Calculated properties

AM05 gives orthorhombic ZrNb (Pmm2) (cell parameters taken from TaNb) a calculated energy band gap of 0.0 eV.
HSE06 predicts that BaBiO3 (Pm-3m) (at 6 GPa) has a N(E) within ~0.2 eV of E<sub>F</sub> of 0.117 states/eV per atom.